Calculations on AlIn2GaP4 (P-42m) with PBE+D3 yield a V/N of 23.4 Å^3/atom.

Calculations on a rubidium fluorosulfite(001) slab (P2_1/m) (thickness t = 20.4 Å) with PBE0@PBE yield a conduction band minimum below the vacuum level of 1.30 eV.